Zn5SSe2Te2 (Cm) by DFT (PBEsol) → elastic Debye temperature 261.3 K
YScSe2 (Cm) by DFT (r2SCAN) → elastic Debye temperature 358.3 K
Sc3RuGa2Zn3 (P-62m) by DFT (PBEsol) → elastic Debye temperature 307.4 K
BaSr<sub>4</sub>Ca<sub>8</sub> (No. 12) by DFT (r2SCAN) → elastic Debye temperature 163.2 K